Bi_3/Si(100)-p(2×2), clean, asymmetric dimers, lowest form found, unreacted with the surface / r2SCAN+rVV10 (remark: this method missed its lab check) / binding energy per atom against isolated adatoms (positive if bound) 0.52 eV / energy to detach one atom as an isolated adatom 0.15 eV / binding energy per atom against free atoms (positive if bound) 3.25 eV
the aqueous oxidation of the Si-Si bond of SiF3-Si(SiH3)2GeH3 (a cluster model of SiGe) by peracetic acid, 3 further explicit waters, etchant at 1 mol/L, multistep oxidation / ωB97M-V/C-PCM//B3LYP-D4 (remark: this method missed its lab check) / Gibbs energy barrier at 25 °C (largest rise from the reactants or any minimum reached first) 53.5 kJ/mol / log10 of the Eyring rate per bond in s⁻¹ (25 °C, 1 mol/L of etchant) 3.4
AsGa [F$\bar{4}$3m], Zn dopant on the Ga sublattice at the As-core Lomer dislocation (pure edge), Burgers vector 1/2⟨110⟩, line along ⟨110⟩, glide plane (001), core structure: 5/7 ring, one defect per 16.0 Å of line / dielectric-dependent r2SCAN hybrid on r2SCAN geometries (remark: the same calculation in r2SCAN missed its lab check in Si; includes the potential of a charged line, which depends on the cell; the crystal between the cell's cores is strongly sheared) / binding energy to the dislocation (positive if they attract, charge -1) 0.76 eV
F_O in amorphous In-Ga-Zn-O (In:Ga:Zn = 2:1:3), at an O site originally bonded to Zn at 1.88 Å, Zn at 1.92 Å, In at 2.04 Å / HISS (remark: a learned potential made the glass; not checked against measurements; one site in one model; includes a lasting rearrangement of the glass) / Fermi level, counted upwards from the conduction band minimum, at which the ion takes two electrons and parts into a neutral O vacancy and a distant ion (charge +1) 0.49 eV
monoclinic HfO$_{2}$ [P2$_{1}$/c], Ta$_{\mathrm{Hf}}$-H$_{\mathrm{i}}$ associate, charge +1, spin 1/2, about C1 symmetry, nucleus: Ta with 7 O at 2.06 to 2.19 Å and 1 H at 2.35 Å, part of the defect and with the most spin / DD-PBE0 on HSE06 geometries (remark: transition-metal guests' couplings missed their lab check; this charge is never the stable one; the orbital term is left out, and may be large; the isotropic part lacks core polarization) / axial ¹⁸¹Ta hyperfine coupling b (A∥ = a + 2b) -69.5 MHz
monoclinic O$_{2}$Zr [P2$_{1}$/c], Ta$_{\mathrm{Zr}}$ defect, net spin 0 μB at charge +1 and 1 μB at charge 0 / HSE06 + one-dimensional multiphonon theory (remark: from an extrapolated curve; near or past the s-wave limit, so it only shows fast capture; such values missed their lab check badly, and real capture can be far faster) / direct multiphonon capture cross-section at 300 K (electron capture at charge +1) 5e-13 cm² / direct multiphonon capture cross-section at 150 K (electron capture at charge +1) 1.1e-12 cm² / direct multiphonon capture cross-section at 450 K (electron capture at charge +1) 3e-13 cm² / direct multiphonon capture coefficient at 300 K (electron capture at charge +1) 3.3e-06 cm³/s / activation energy of the capture cross-section near 300 K (electron capture at charge +1) -0.03 eV
Ge, Al$_{\mathrm{Ge}}$-Li$_{\mathrm{i}}$ associate, at the measured lattice, charge 0, C3v symmetry, atom: the defect's Li, with 1 Al and 9 Ge as neighbours / DFT (r2SCAN) / on-site force constant (stiffest axis, with all other atoms held) 3.22 eV/Å² / on-site force constant (middle axis, with all other atoms held) 3.04 eV/Å² / on-site force constant (softest axis, with all other atoms held) 3.00 eV/Å²
atomic I adsorbed on Si-terminated NiSi2(111) precovered with 15.6 Si per nm², 1.15 nm² cell / rev-vdW-DF2 / net Bader charge on the adsorbate -0.43 e / work function change on adsorption 0.10 eV / highest harmonic wavenumber of the adsorbate 126 cm-1
O vacancy with 2 N in place of 2 O beside it near the interface of monoclinic HfO2(001) on amorphous SiO2, 0.7 Å into the monoclinic HfO2 from interface 1 / hybrid DFT (HSE06) (remark: one site in one model; a metastable level; involves a charge at which two N have bonded as N2 or its anion; the defect moves or rebonds away from this site; this method missed its lab check) / transition level above valence band of monoclinic HfO2 (+5/+4) 2.03 eV
4H-CSi, B$_{\mathrm{C}}$-Mg$_{\mathrm{Si}}$ associate, on the quasi-cubic site of C and the quasi-cubic site of Si, net spin 1 μB at charge +2 and 2 μB at charge +1 / HISS (remark: it has rearranged away from the named sites; one charge is never the lowest (negative U); the same atoms are lower as another defect) / mass-weighted displacement ΔQ between the charge states (+2/+1) 1.57 amu^½ Å / largest displacement of an atom between the charge states (+2/+1) 0.18 Å
a-In-Zn-O (cation ratio In:Zn = 2:1), In atom (bonded to 6 O; 2.43 Å from the defect) at interstitial H (charge -1; as a hydroxyl; nearest metals In at 2.4 Å, In at 2.6 Å, Zn at 2.7 Å, Zn at 2.7 Å and In at 2.8 Å) / LAK on r2SCAN geometries (remark: such values missed their lab check, which had only other elements; a learned potential made the glass; it may ionize in a larger cell; metals trap two of the electrons, and in HSE06 such forms are almost never as stable as charge +1) / quadrupole coupling C_Q of ¹¹⁵In 109 MHz
wurtzite GaN [P63mc], Ge on Ga's site next to interstitial N, charge +1, spin 1/2, about C1 symmetry, nucleus: Ga with 4 N at 1.91 to 1.94 Å, 2.64 Å from the atom with the most spin / hybrid DFT (HSE06) (remark: the isotropic part lacks core polarization) / principal ⁶⁹Ga hyperfine value (smallest in size) 70.4 MHz / principal ⁶⁹Ga hyperfine value (middle in size) 71.8 MHz / principal ⁶⁹Ga hyperfine value (largest in size) 111 MHz
θ-Al$_{2}$O$_{3}$, N$_{\mathrm{O}}$-v$_{\mathrm{Al}}$ associate, charge -3, spin 1/2, on the Al site with 4 O at a mean 1.77 Å and the O site with 3 Al at a mean 1.83 Å, about Cs symmetry, nucleus: Al with 4 O at 1.76 to 1.83 Å, 2.47 Å from the atom with the most spin, mean of 2 alike / r2SCAN on HSE06 geometries (remark: the isotropic part lacks core polarization) / isotropic ²⁷Al hyperfine coupling a -5.23 MHz / axial ²⁷Al hyperfine coupling b (A∥ = a + 2b) 0.61 MHz
antipolar orthorhombic (Pbca) HfO2 with Si on 6.25% of the cation sites and Ti on 6.25% of the cation sites, stress-free, one quasi-random Hf28Si2Ti2O64 cell / r2SCAN+rVV10 / volume per cation site 32.19 Å³
F diffusion along the Σ3 (112)[1-10] symmetric tilt grain boundary in bcc Mo / RPBE (remark: the same calculation in r2SCAN missed its lab check) / activation energy including any defect formation (along [1-10]) 0.81 eV / activation energy including any defect formation (along [11-1]) 0.92 eV / activation energy in the easiest direction minus the bulk's 0.10 eV / activation energy in the easiest direction minus the bulk's, plus the segregation energy -0.62 eV
θ-TaN(0001) with Ta termination, bare, etch step O2(g) → 2 O (each on 3 Ta) (O2 breaking its O-O bond), 0.89 nm² cell / r2SCAN+rVV10 (remark: its electronic state is in doubt; the surface is metastable, as it has a lower form) / zero-point correction to the reaction energy (from the separated reactants to the product) 0.07 eV